DFT results

compound  symmetry  theory  computed direct gap Eg,dir with spin-orbit coupling included [eV]
Na₃Ca₂TaO₆  C2/m, No. 12  r²SCAN  4.91
CaVSbO₆  P3̄1c, No. 163  r²SCAN  2.11
RbAuGeSe₃  C2/m, No. 12  r2SCAN+rVV10  1.19
TlTaCl₆  C2/c, No. 15  r2SCAN+rVV10  2.90
Sc2Te5O13  P-1  r2SCAN+rVV10  3.38
Tl₂(SeH)I  P2₁/m, No. 11  r2SCAN+rVV10  1.60
Na₂LiTlCl₄  Cmcm, No. 63  r2SCAN+rVV10  4.58
Ba₄Bi₂S  I4/mmm, No. 139  r2SCAN+rVV10  0.49
LaNI  C2/m, No. 12  r2SCAN+rVV10  0.92
Nb₂Rh₂InBi  I4̄2d, No. 122  r²SCAN  0.52
RbTl₂BiF₆  P2₁/c, No. 14  r²SCAN  4.01
CuAsTe₂  Pnma, No. 62  r2SCAN+rVV10  0.38
RbTlI₂  P4/mmm, No. 123  r2SCAN+rVV10  1.90
Na₂LiPaS₄  P2/m, No. 10  r²SCAN  1.68
K₃Pb₂PaS₆  C2/m, No. 12  r2SCAN+rVV10  1.72
MoTeS  R3m, No. 160  r2SCAN+rVV10  1.34